{"formula": "MoNi₆W", "sg": "Pmm2", "xc": "r2SCAN meta-GGA", "bulk modulus B [GPa]": 264}
{"formula": "B₂O₆SrZr", "sg": "R3̄", "xc": "r2SCAN meta-GGA", "bulk modulus B [GPa]": 110}
{"formula": "CaNiRuSi₂", "sg": "I4̄m2", "xc": "r2SCAN meta-GGA", "bulk modulus B [GPa]": 124}
{"formula": "Ba₂NRh", "sg": "P4/mmm", "xc": "r2SCAN+rVV10", "bulk modulus B [GPa]": 55}
{"formula": "RbCaScCl6", "sg": "P-31c", "xc": "r2SCAN+rVV10", "bulk modulus B [GPa]": 16}
{"formula": "CoPtSi₄Y₂", "sg": "Amm2", "xc": "r2SCAN meta-GGA", "bulk modulus B [GPa]": 135}
{"formula": "AuCTi₂", "sg": "Cmcm", "xc": "r2SCAN meta-GGA", "bulk modulus B [GPa]": 177}
{"formula": "GaLi", "sg": "Fd3̄m", "xc": "r2SCAN meta-GGA", "bulk modulus B [GPa]": 51}
{"formula": "MgRh₅Sc₆", "sg": "Immm", "xc": "r2SCAN meta-GGA", "bulk modulus B [GPa]": 126}
{"formula": "As₂GeLa₆Se₃", "sg": "C2/m", "xc": "r2SCAN+rVV10", "bulk modulus B [GPa]": 71}
{"formula": "CuGa₂Sr", "sg": "Cmcm", "xc": "r2SCAN meta-GGA", "bulk modulus B [GPa]": 56}
{"formula": "Ag4Zn", "sg": "I4/m", "xc": "r2SCAN meta-GGA", "bulk modulus B [GPa]": 105}